Simulation summary

Task: estimate the PBEsol with a finer k-mesh on r²SCAN+rVV10 geometries result for a shorted capacitor of wurtzite Al0.67Sc0.33N (0001) between Mo(110) electrodes (8 cation planes thick, ordered alloy with zigzag chains of the rarer cation, bcc Mo strained to fit the film, abrupt single-domain model, with 1/3 N removed for each outermost cation at its top interface, polarized toward the top interface) (remark: not checked against measurements; includes any change in the interface's reconstruction).
Answer: energy change from the stoichiometric interface (relative to N2 at 0 K, uncorrected) 2.67 eV per N removed